Computed values

When Pt/AlGaAs<sub>2</sub>(001) is calculated with r²SCAN, the specific interfacial energy is -1.31 J m⁻².